Calculated properties

r2SCAN+rVV10 run on orthorhombic Sr2Sn(001) on a double perovskite Ca3WO6(001) substrate finished: work of separation = 0.97 J/m², minimum distance across the interface d_min = 2.44 Å, interface dipole = -0.01 eV
r2SCAN+rVV10 run on cubic BAs(110) on an orthorhombic SrCaSi(001) substrate finished: work of separation = 0.99 J/m², minimum distance across the interface d_min = 2.23 Å, interface dipole = 2.47 eV
r2SCAN+rVV10 run on cubic Nb3Sn(111) on a rhombohedral NaTmS2(0001) substrate (remark: this method failed a lab check: work of separation) finished: work of separation = 1.08 J/m²
r2SCAN+rVV10 run on orthorhombic Ni3B(001) on a triclinic HfZrO4(101) [baddeleyite (-101)] substrate (remark: this method failed a lab check: work of separation) finished: work of separation = 2.23 J/m²
r2SCAN+rVV10 run on cubic RuAl(110) on an orthorhombic Ag2O3(010) substrate (remark: this method failed a lab check: work of separation) finished: work of separation = 7.07 J/m²
r2SCAN+rVV10 run on hexagonal TaSi2(0001) on a tetragonal Ti5Se4(110) substrate finished: work of separation = 1.93 J/m², minimum distance across the interface d_min = 2.46 Å, Φ(TaSi2) − Φ(Ti5Se4) = 0.74 eV
r2SCAN+rVV10 run on antiperovskite Ti3AlN(100) on a cubic ZrN(100) substrate finished: work of separation = 2.35 J/m², minimum distance across the interface d_min = 2.08 Å, Φ(Ti3AlN) − Φ(ZrN) = 1.62 eV
r2SCAN+rVV10 run on WC-type MoP(0001) on a tetragonal ZnGa2Se4(100) substrate (remark: this method failed a lab check: work of separation) finished: work of separation = 2.12 J/m²